Crystal  Space group  Case  Theory  Remark  Result
L10 IrNb  -  substitutional manganese impurity at the niobium site, 1 of 16 replaced  DFT-r2SCAN  -  substitution energy 0.8 eV
La$_6$As$_2$SbP$_3$  C2/m  -  DFT-PBEsol  -  density of states within about 0.4 eV of the Fermi level 0.213 states/eV per atom
Ba-Zn-In compound BaZnIn$_4$  Cmcm  (110) surface plane, 4.5 Å thick film  HSE12s  -  computed band gap 0.0 eV
TiRhP (titanium rhodium phosphide)  P31m  substitutional arsenic impurity at the phosphorus site (next to 6 Rh and 3 Ti), 1 of 9 replaced  DFT-r2SCAN  -  density of states within about 0.4 eV of the Fermi level 0.606 states/eV per atom
Mg$_3$Nb$_6$O$_{11}$ (magnesium niobium oxide)  P$\bar{3}$m1  substitutional calcium impurity at the magnesium site (4-fold site), 1 of 6 replaced  DFT-PBEsol  -  substitution energy -0.4 eV
Ta$_4$FeP (tantalum iron phosphide)  P4/mcc  substitutional platinum impurity at the iron site, 1 of 4 replaced  DFT-r2SCAN  -  density of states within about 0.4 eV of the Fermi level 0.718 states/eV per atom
RbSnCl$_3$ (rubidium tin chloride)  Amm2  (010) surface plane, 11.4 Å thick film  DFT-HSE06  doubtful: the cells may differ in a second way, such as a distortion that only some of them made, so their differences needn't come from the stated change  ionization energy 5.9 eV
BaCu$_8$P$_4$ (barium copper phosphide)  P$\bar{1}$  (100) surface plane, 5.0 Å thick film  DFT (LDA)  doubtful  work function 4.9 eV
Ti3Si5C8  P3m1  P substituting for Si (site 1 of 5), 5% P  BEEF-vdW  doubtful  net spin moment of the cell 0.988 μB
Y$_5$InSe$_4$ (yttrium indium selenide)  I4/m  (100) surface plane, 9.2 Å thick film  DFT-HSE06  doubtful: it includes the strain energy of another functional's geometry  surface energy 0.8 J/m2
ordered CuNiZn$_2$Si$_{0.5}$Ge$_{0.5}$  P2/m  -  AM05  -  density of states within about 0.4 eV of the Fermi level 0.274 states/eV per atom
AlRbPH  P6$_3$mc  (11$\bar{2}$0) surface plane, 7.9 Å thick film  HLE17  -  computed band gap 2.4 eV
SnPtO4  P2/m  neutral Sn vacancy, 24-atom cell, from the pure elements  SOGGA  doubtful: it includes the strain energy of another functional's geometry  formation energy 8.1 eV
MgHg$_2$Te$_3$ (magnesium mercury telluride)  Cmc2$_1$  (100) surface plane, 13.7 Å thick film  DFT-HSE06  -  ionization energy 5.8 eV
MnCo4  I4/m  (110) surface, 7.7 Å film  DFT-HSE06  -  work function 4.3 eV
W6Ag  C2/m  -  EAM (force field)  -  bulk modulus 247 GPa
Ca2GeSiN4  I-4  B substituting for Si, 1 in 4  DFT-HSE06  -  computed widest gap near the Fermi level 4.036 eV; computed gap between filled and empty levels 0.217 eV; net spin moment of the cell 1 μB; largest spin moment on one atom 0.143 μB
Al$_2$Ba$_3$GeSi  Imm2  (100) surface plane, 10.7 Å thick film  HISS  doubtful: it includes the strain energy of another functional's geometry  surface energy 0.9 J/m2
ordered Hg$_{0.25}$Zn$_{0.75}$Se  P3m1  -  DFT-PBEsol  without LO-TO splitting  highest zone-center phonon frequency 231 cm-1
Ta-Ni compound TaNi  P6$_3$/mmc  -  r²SCAN+rVV10  -  density of states within about 0.4 eV of the Fermi level 1.029 states/eV per atom
ordered Sc$_{0.5}$Ga$_{0.25}$Al$_{0.25}$N  Pm  neutral nitrogen monovacancy (next to 1 Al, 2 Ga and 1 Sc), 32 atoms per supercell, pure elements as reference  SevenNet-l3i5 (machine-learned potential)  -  formation energy 3.5 eV
Hf$_2$Ru$_6$C (hafnium ruthenium carbide)  Fm$\bar{3}$m  -  DFT-r2SCAN  -  lattice constant a 7.965 Å; density 12.82 g/cm³; mean distance to the nearest neighbour 2.218 Å; shortest distance between two atoms 2.047 Å
Mn-Fe compound MnFe$_4$  R$\bar{3}$m  -  DFT-HSE06  -  net magnetic moment 2.9 μB/atom
CsCoF$_3$ (cesium cobalt fluoride)  P6$_3$/mmc  (11$\bar{2}$0) surface plane, 9.3 Å thick film  DFT-HSE06  -  mean distance to the nearest neighbour 2.223 Å; distance between the film's outermost nuclei 8.737 Å; shortest distance between two atoms 2.000 Å
Al$_6$BP$_7$  R3m  neutral aluminum monovacancy (site 6 of 6), 56 atoms per supercell, pure elements as reference  DFT-r2SCAN  -  formation energy 4.8 eV
Ti6N  P-31m  neutral Ti vacancy, 28-atom cell, N-rich  SG4  doubtful: it includes the strain energy of another functional's geometry  formation energy 2.6 eV
La$_2$NiCuSi$_4$ (lanthanum nickel copper silicide)  Amm2  neutral copper-on-silicon antisite (site 1 of 4), 32 atoms per supercell, pure elements as reference  MACE-MPA-0 (machine-learned potential)  -  formation energy 0.9 eV
Si$_4$CGe$_3$  P$\bar{4}$m2  -  DFT-PBEsol  -  density of states within about 0.4 eV of the Fermi level 0.125 states/eV per atom
ordered Mg$_{0.75}$Zn$_{0.25}$Au  P4/mmm  -  DFT-r2SCAN  -  lattice constant a 3.264 Å; lattice constant c 12.76 Å; density 11.31 g/cm³; mean distance to the nearest neighbour 2.796 Å; shortest distance between two atoms 2.749 Å
FrRuF6  R-3m  -  DFT (LDA)  -  largest spin moment on one atom 2.026 μB
BaScCuSe$_3$ (barium scandium copper selenide)  P2$_1$/m  -  DFT-PBEsol  -  formation energy -1.5 eV/atom
V$_2$Fe$_3$Si (vanadium iron silicide)  P6$_3$/mmc  -  DFT-PBEsol  -  elastic constant C13 134.4 GPa; elastic constant C33 396.0 GPa; elastic constant C44 97.20 GPa; largest spin moment on one atom 1.418 μB; Poisson's ratio (Hill average) 0.274; longitudinal speed of sound in a polycrystal 7.422 km/s